{"compound": "B6As5N", "space_group": "P31m", "method": "PBE", "crystallographic density Dx [g/cm³]": 5.078, "mean nearest-neighbour distance [Å]": 1.866, "unit-cell parameter a [Å]": 5.643, "c lattice constant [Å]": 5.376, "mean distance d_avg of the 4 nearest atoms from the As site [Å]": 2.092}
{"compound": "ZrSi2N4", "space_group": "Cc", "method": "PBE", "crystallographic density Dx [g/cm³]": 4.393, "mean nearest-neighbour distance [Å]": 1.772, "unit-cell parameter a [Å]": 6.265, "cell parameter along the b axis [Å]": 9.735, "c lattice constant [Å]": 5.745, "lattice parameter β (conventional cell) [deg]": 118.6}